Task: estimate the HSE06 on r²SCAN geometries result for crystalline Si3Ge (P-4m2) with 7.5×10²⁰ cm⁻³ of Al impurities at 2.08% Si-site occupancy (ordered alloy, periodic array of neutral dopants, site beside 2 Si and 2 Ge, at the undoped r2SCAN lattice, site symmetry mm2, no spin-orbit coupling) (remark: not checked against measurements; another form is close in energy, and other methods may prefer it).
Answer: number of valence-band holes per acceptor 1

Task: estimate the r²SCAN result for heavily doped SiGe (F-43m) with 3.12% substitution of Ge by Tl ([Tl] = 7.3×10²⁰ cm⁻³) (periodically doped ordered alloy, neutral impurities, r2SCAN cell parameters from before doping, excluding SOC) (remark: not checked against measurements).
Answer: number of valence-band holes per acceptor 1

Task: estimate the TASK on r²SCAN geometries result for GaAs (F-43m) with Si on 6.25% of the As sites (1.4×10²¹ cm⁻³) (periodic array of neutral dopants, at the undoped r2SCAN lattice, no spin-orbit coupling) (remark: not checked against measurements).
Answer: number of valence-band holes per acceptor 1

Task: estimate the LAK on r²SCAN geometries result for boron-doped diamond (Fd-3m, 1.56% of C sites substituted, 2.8×10²¹ cm⁻³) (periodic dopants in the neutral charge state, lattice vectors of the r2SCAN-relaxed undoped host, spin-orbit effects omitted) (remark: not checked against measurements).
Answer: number of valence-band holes per acceptor 1